Computed values

[r²SCAN+rVV10] SiMe4 adsorbed on fluorinated bixbyite Y2O3(111), with 3.1 bridging F per nm², 0.52 intact molecules per nm² (remark: not checked against measurements): adsorption energy (negative if bound) = -0.69 eV
[PBEsol] H–Ge(111) (one Ge–H bond per surface Ge), band of the Ge-H stretch of GeH bonded to three Ge (5 modes per cell) at the reacting site before the step Ge-H* + MoO2Cl2 → Ge-MoO2Cl* + HCl, computational cell 1.2 nm² in area: harmonic wavenumber (intensity-weighted mean) = 1991 cm-1
[HSE06 on r²SCAN geometries] In-Ga-O in the amorphous phase (In:Ga at. ratio 1:5), O atom (bonded to 2 In and 2 Ga; to 1 In and 2 Ga without the defect; 2.43 Å from the defect) at interstitial H (charge -1; as H on metal; nearest metals Ga at 1.6 Å, Ga at 2.3 Å, Ga at 2.4 Å, Ga at 2.8 Å and Ga at 3.0 Å) (remark: such values missed their lab check; a learned potential made the glass; usually not the lowest form at this charge; the sign means little, as η is near 1): quadrupole coupling C_Q of ¹⁷O = -2.09 MHz
[r²SCAN on HSE06 geometries] HfZrO4 (space group No. 7), strontium replacing hafnium next to tantalum replacing hafnium (SrHf–TaHf), polar orthorhombic phase, Hf and Zr in alternate (001) planes, charge 0, spin 1/2, about C1 symmetry, nucleus: Sr with 8 O at 2.32 to 3.05 Å, part of the defect, 2.33 Å from the atom with the most spin (remark: this charge is never the stable one): net spin on the atom (in its Voronoi cell) = 0.021 electrons
[PBEsol on r²SCAN geometries] Re substituted at the W position in non-crystalline WSi2, sample mean, one value per site (remark: not checked against measurements; a learned potential made the glass; sites were chosen for an easy hop of the host's atom): binding energy to a neighbouring W vacancy (positive if they attract) = 0.17 eV, barrier to hop into a neighbouring W vacancy = 2.41 eV, activation energy of the vacancy hop relative to W's own (barrier difference less binding) = -0.11 eV
[HSE06 on r²SCAN geometries] InGaZnO4 (amorphous, low density, 5.24 g/cm³), H atom (neighbours Zn at 1.53 Å (which has 3 O), In at 2.39 Å (6 O); nearest O at 2.49 and 2.52 Å) at an O vacancy with one H 4.2 Å away (charge -1; as H on metal; the missing O was bonded to 2 In and 1 Zn; the metals nearest to the vacant site are In at 1.6 Å, In at 1.8 Å, Zn at 2.2 Å, Zn at 2.6 Å and In at 3.4 Å) (remark: such values missed their lab check, which had only other elements; a learned potential made the glass; metals trap two of the electrons, and in HSE06 such forms are almost never as stable as charge +1): quadrupole coupling C_Q of ²H = 0.077 MHz, field-gradient asymmetry η = 0.12
[DD-PBE0 on HSE06 geometries] α-quartz SiO2, phosphorus replacing silicon next to sulfur replacing oxygen (PSi–SO), charge 0, spin 1/2, about C1 symmetry, nucleus: S with 1 Si at 2.06 Å and 1 P at 2.23 Å, part of the defect, 2.23 Å from the atom with the most spin (remark: this charge is never the stable one): quadrupole coupling eQVzz/h of ³³S = 24.8 MHz, net spin on the atom (in its Voronoi cell) = 0.354 electrons
[DD-PBE0 on HSE06 geometries] 4H-SiC, aluminum replacing silicon next to magnesium replacing silicon (AlSi–MgSi), 4H polytype, charge -1, spin 1, on the hexagonal site of Si and the quasi-cubic site of Si, about Cs symmetry, nucleus: Mg with 4 C at 2.06 to 2.15 Å, part of the defect, 2.13 Å from the atom with the most spin (remark: the isotropic part lacks core polarization): isotropic ²⁵Mg hyperfine coupling a = 4.84 MHz, axial ²⁵Mg hyperfine coupling b (A∥ = a + 2b) = 1.66 MHz
[HSE06-D3(BJ)//r²SCAN+rVV10] clean InP (110), neutral C atom on P's site, slab model with a 1.47 nm² lateral cell (remark: r2SCAN+rVV10 missed its lab check; its electronic state is in doubt): segregation energy from the sixth atomic layer to the top atomic layer (negative if favourable) = -0.49 eV, segregation energy from the sixth atomic layer to the second atomic layer (negative if favourable) = -0.15 eV, segregation energy from the sixth atomic layer to the third atomic layer (negative if favourable) = 0.07 eV, segregation energy from the sixth atomic layer to the fourth atomic layer (negative if favourable) = -0.05 eV
[r²SCAN+rVV10 on rescaled r²SCAN geometries] Ti2AlN (space group No. 194), oxygen at an interstitial site (O(i)), H2O and H2 partial pressures of 1 bar each, compound formation neglected (remark: not checked against measurements; beyond the dilute limit, so only a formal value): log10 of the solubility in O atoms per host atom (100 °C) = 18.8, log10 of the solubility in O atoms per host atom (400 °C) = 9.2, log10 of the solubility in O atoms per host atom (800 °C) = 5.0
[PBEsol ΔSCF on r²SCAN+rVV10 geometries] bare Al(111) slab, N atom (in NH; bonded to H, and to 3 Al of the surface) of the adsorbed product of the step NH2* → NH* + H* (earlier: NH2 is adsorbed alone), 0.91 nm⁻² coverage (remark: not checked against measurements; the product may have lower forms): core-level N 1s binding-energy shift (relative to N bonded to 3 H in gaseous NH3, after adding the adsorbate-free surface's work function) = -3.77 eV
[transition-state theory on r²SCAN+rVV10] vitreous GeSe, one H2 molecule, at one cell's bottleneck, in a ring of 9 Ge and 4 Se atoms, centred 1.89 Å from the nearest atom of the undisturbed glass, closest contact H to Ge 2.56 Å (remark: not checked against measurements; a learned potential made the glass; a lower path may be missing; uncertain by an order of magnitude or more; a real film may be far more permeable): log10 of the permeability in mol/(m s Pa) (that cell's, dilute gas, 25 °C) = -27.8, log10 of the permeability in mol/(m s Pa) (that cell's, dilute gas, 200 °C) = -22.2, log10 of the permeability in mol/(m s Pa) (that cell's, dilute gas, 400 °C) = -19.3
[r²SCAN with half a core hole] amorphous In-Zn oxide (In:Zn = 1:5), O atom (neighbours Zn at 1.89 Å (which has 4 O), Zn at 1.95 Å (4 O), Zn at 1.98 Å (4 O), Zn at 2.05 Å (4 O); 3.9 Å from the defect) at an O vacancy (charge +2; the missing O was bonded to 2 In and 2 Zn; nearest metals In at 2.2 Å, Zn at 2.2 Å, In at 2.4 Å, Zn at 2.5 Å and Zn at 3.2 Å), 1 eV broadening, energy scale calibrated to ZnO's measured peak (remark: not checked against measurements; a learned potential made the glass; the structure isn't a minimum in HSE06): peak cross-section of the O K-edge absorption (1st of 2 peaks) = 1.19 Mb, peak cross-section of the O K-edge absorption (2nd of 2 peaks) = 0.50 Mb
[HSE06] luzonite-type Ga3AlAs4, rhodium replacing aluminum (RhAl), ordered alloy, elemental reference states for all atomic chemical potentials (remark: a hybrid suits this metal reservoir poorly; not checked against measurements): formation energy with Fermi level in mid gap = 1.96 eV, most stable charge with Fermi level in mid gap = -1 e, formation energy with Fermi level at valence band top (charge +2) = 1.46 eV, formation energy with Fermi level at valence band top (charge -1) = 2.79 eV, formation energy with Fermi level at valence band top (charge -2) = 4.43 eV
[binary-encounter-Bethe (BEB) theory on G0W0 levels//ωB97X-D3(BJ)] gaseous NFBr, name: bromofluoronitrogen (remark: not checked against measurements): electron-impact ionization rate coefficient (Maxwellian electrons, kT = 2 eV) = 1e-16 m³/s, electron-impact ionization rate coefficient (Maxwellian electrons, kT = 3 eV) = 1e-15 m³/s, electron-impact ionization rate coefficient (Maxwellian electrons, kT = 5 eV) = 7.4e-15 m³/s, electron-impact ionization rate coefficient (Maxwellian electrons, kT = 10 eV) = 4.1e-14 m³/s
[LAK on r²SCAN geometries] 4H-SiC (P63mc) with V on 1.56% of the Si sites (7.6×10²⁰ cm⁻³), periodic array of neutral dopants, site beside 4 C (quasi-cubic), at the undoped r2SCAN lattice, site symmetry m, no spin-orbit coupling (remark: not checked against measurements; another form is close in energy, and other methods may prefer it): calculated mean energy of the second-lowest majority-spin impurity band in the gap (above the valence band edge) = 2.02 eV, calculated bottom of the second-lowest majority-spin impurity band in the gap (above the valence band edge) = 1.98 eV, calculated top of the second-lowest majority-spin impurity band in the gap (above the valence band edge) = 2.05 eV, filling of the second-lowest majority-spin impurity band in the gap = 0.0 %, share on V of the second-lowest majority-spin impurity band in the gap = 86 %, share on V's neighbors of the second-lowest majority-spin impurity band in the gap = 3 %
[HSE06-D3(BJ)//r²SCAN+rVV10] clean InP (110), neutral Sb atom on P's site, slab model with a 1.47 nm² lateral cell (remark: r2SCAN+rVV10 missed its lab check): segregation energy from the sixth atomic layer to the top atomic layer (negative if favourable) = -0.60 eV, segregation energy from the sixth atomic layer to the second atomic layer (negative if favourable) = -0.06 eV, segregation energy from the sixth atomic layer to the third atomic layer (negative if favourable) = -0.12 eV, segregation energy from the sixth atomic layer to the fourth atomic layer (negative if favourable) = -0.02 eV
[r2SCAN] IrAl (space group No. 221), ruthenium diffusing by the vacancy mechanism, starting from Ru_Al + V_Al, lowest-energy pair with Ru moved to the Ir site: Bader charge of Ru (at the transition state) = -1.95 e, magnetic moment of Ru (at the transition state) = 0 μB, relaxation volume (at the transition state) = 3.1 Å³, shortest Ru-Al distance (at the transition state) = 2.29 Å, shortest Ru-Ir distance (at the transition state) = 2.56 Å
[r²SCAN ΔSCF on r²SCAN+rVV10 geometries] hydroxylated α-Al2O3(0001) slab carrying 15.3 bridging OH groups per square nanometer of surface, surface O atom (bonded to H and 2 Al, and to La of the adsorbate; donating 2 H bonds to O; 0.1 Å above the adsorbate-free surface's top heavy atom) beside intact adsorbed LaCp3, 0.73 nm⁻² coverage (remark: its lab check passed, but had no case like this): core-level O 1s binding energy (from the vacuum level of the adsorbate-free surface, calibrated to one measured line) = 535.52 eV, core-level O 1s binding-energy shift (relative to the substrate's own line) = 1.28 eV, initial-state part of the O 1s shift (relative to the substrate's own line) = 0.95 eV, final-state (screening) part of the O 1s shift (relative to the substrate's own line) = 0.33 eV
[HSE06 ΔSCF on r²SCAN geometries] zinc-blende InP (space group F-43m), O on P's site next to Si on In's site, charge 0, atom: Si with 1 O at 1.62 Å and 3 P at 2.28 to 2.37 Å, part of the defect (remark: such values missed their lab check; one k-point can split like atoms by about 0.3 eV; the frozen core may make Si's shifts 10 to 20% too large): core-level Si 2p binding-energy shift (relative to Si on In's site at charge +1) = -0.26 eV
[PBEsol (partly with r²SCAN force constants) + T-matrix and Boltzmann transport] zinc-blende ZnSe (space group F-43m), Sb on Se's site, charge -1, no free-carrier scattering, 1e20 defects/cm³, 300 K, relaxation-time approximation (remark: the same calculation in r2SCAN missed its lab check on dopants that give free carriers; the defect's scattering is probably a little low; the change in the bonds probably reaches beyond the atoms calculated): phonon frequency (below which 50% of the heat is carried) = 1.2 THz, phonon mean free path (below which 50% of the heat is carried) = 180 nm
[rev-vdW-DF2] bare WC(0001), ending in W, ordered monolayer of the carboxylic acid C9H18O2 (R-COOH → RCOO* + ½ H2, R = octyl), coverage 4.55 molecules nm⁻², 1 per surface cell (remark: this kind of calculation missed its lab check; a carboxylate has bent over, and binds through its carbon too): monolayer thickness (from the uncoated surface's top atom to the molecules', not counting H) = 10.2 Å
[scalar-relativistic LDA] single gas-phase pair of neutral Hf and Hg atoms, collision: head-on, energy: CM frame, electronic state: lowest found (remark: not checked against measurements; lacks spin-orbit coupling, which matters here): distance of closest approach (at 1 eV) = 2.185 Å, distance of closest approach (at 3 eV) = 2.034 Å, distance of closest approach (at 10 eV) = 1.795 Å, distance of closest approach (at 30 eV) = 1.538 Å, distance of closest approach (at 100 eV) = 1.251 Å, distance of closest approach (at 300 eV) = 1.007 Å
[rev-vdW-DF2//r²SCAN+rVV10] hydroxylated rutile SnO2(110) with 4.7 terminal OH and 4.7 μ-OH per nm², reaction OH* + NH3 → NH2* + H2O (surface group's replacement), slab model with a 1.29 nm² lateral cell (remark: not checked against measurements; other bonds change too; sensitive to the slab's thickness): reaction energy (from the separated reactants to the separated products) = -0.05 eV, desorption energy of the gaseous product = 0.11 eV
[HSE06] GeO2/Ge(001) interface with a nearby oxygen vacancy, 2.1 Å into the amorphous GeO2 from interface 1, total charge +1, reaction: Ge-H-Ge → Ge-Ge + H on a nearby anion (remark: one path at one site in one model; not checked against measurements): forward barrier = 1.35 eV
[RPBE on rescaled r²SCAN geometries] Cu (space group Fm-3m), free-standing 1.07 nm thick (100) film, 6 atomic layers, with 7.8 Cl atoms/nm² adsorbed in an ordered layer on the top face, 300 K, current along [011] (remark: not checked against measurements): ballistic conductance per width = 9.40 G₀/nm, ballistic conductance per cross-sectional area = 0.661 ×10¹⁵ S/m², ratio to the bulk's ballistic conductance per area = 0.591, ratio to the bulk's conductivity (at the same constant relaxation time) = 0.478, ratio to the clean film's ballistic conductance (along the same crystal direction) = 0.598
[LAK on r²SCAN geometries] non-crystalline In–Ga–Zn oxide with [In]:[Ga]:[Zn] = 2:3:1, O atom (bonded to 1 In and 2 Ga; 3.24 Å from the defect) at an O vacancy (charge 0; the missing O was bonded to 1 In, 1 Ga and 1 Zn; nearest metals In at 1.8 Å, Ga at 2.0 Å, Zn at 2.2 Å, In at 3.3 Å and In at 3.5 Å) (remark: such values missed their lab check; a learned potential made the glass; includes a lasting rearrangement of the glass): quadrupole coupling C_Q of ¹⁷O = 4.87 MHz
[LDA on r²SCAN+rVV10 geometries] a free-standing (0001) film of 7 cation layers cut from α (corundum, R-3c) Al2O3, indexed on a 4.8 × 4.8 × 13.0 Å cell, 2×2 cell, bare, doped with 1 Sc for Al per 78 Å² cell, dopants in the outermost cation layer (remark: the same calculation in r2SCAN+rVV10 missed its lab check): segregation energy from the film's middle (negative if favorable) = -0.565 eV per Sc
[r²SCAN+rVV10] otherwise clean (110)-oriented GaSb surface, reaction Ga(CH3)2* → GaCH3* + CH3* (decomposition of an adsorbed fragment; the group's CH3 moves to a surface Ga atom that is three or more bonds from its site, and its Ga atom bonds to a surface Sb atom that is two bonds from its site) at two bonded surface atoms (Ga-CH3 and Sb-Ga(CH3)2), slab model with a 1.58 nm² lateral cell: zero-point correction to the activation barrier (from the start of the path) = -0.02 eV, zero-point correction to the reaction energy = 0.00 eV
[r2SCAN] In-Zn-O in the amorphous phase (In:Zn at. ratio 1:3), O atom (bonded to 1 In and 3 Zn; 2.77 Å from the defect) at an O vacancy with one H 3.9 Å away (charge -1; as H on metal; the missing O was bonded to 1 In and 3 Zn; the metals nearest to the vacant site are Zn at 1.5 Å, Zn at 1.7 Å, Zn at 1.8 Å, Zn at 2.6 Å and Zn at 2.9 Å) (remark: not checked against measurements; a learned potential made the glass; metals trap two of the electrons, and in HSE06 such forms are almost never as stable as charge +1; without the cell's charged background, about 0.2 eV higher per unit of positive charge; with the core hole its sign may differ): initial-state O 1s binding-energy shift (relative to its element's mean in the defect-free film) = -0.05 eV, initial-state O 1s binding-energy shift (relative to the same atom without the defect) = -0.07 eV
[ωB97X-D3(BJ)] the transition state of the gas-phase ligand exchange SnH(CH3)3 + BH3 → SnH2(CH3)2 + BH2CH3, singlet path: B-C distance (forming bond) = 2.01 Å, B-C Mayer bond order (forming bond) = 0.46
[TASK on r²SCAN geometries] c-Si (Fd-3m) at a substitutional O doping level of 7.7×10²⁰ cm⁻³ (atomic fraction 1.56%), periodically repeated neutral impurities of C2v symmetry, r2SCAN lattice of the pure host, spin-orbit coupling not included (remark: not checked against measurements; other states lie between the host-like edges): calculated gap between the doped cell's filled and empty bands (at the sampled k-points) = 0.428 eV